Compound & Space group & System & Functional & Remark & Result \\
\hline
RhSbSe & P213 & Cl on Se's site & DD-RSH-CAM & further charges may be stable & transition level above valence band (+1/0) 0.96 eV; transition level below conduction band (+1/0) 0.05 eV \\
BaLa$_2$ZnS$_5$ & I4/mcm & S monovacancy, site 4c at 0 0 0 & r²SCAN with HSE06 band edges & further charges may be stable & unpaired electrons (charge +2) 0.00; unpaired electrons (charge +1) 1 \\